DFT results

crystal & symmetry & method & bulk over shear modulus & longitudinal sound speed [km/s] & transverse sound speed [km/s] & mean sound speed [km/s] & Debye temperature [K] & minimum lattice thermal conductivity [W/(m K)] \\
\hline
magnesium hexafluoroantimonate & #5 & r2SCAN+rVV10 & 1.49 & 3.48 & 2.08 & 2.30 & 294 & 0.78 \\